DFT results

Zr₂TiS₆ (C2/m)
functional: LDA
volume: 19.6 Å³/atom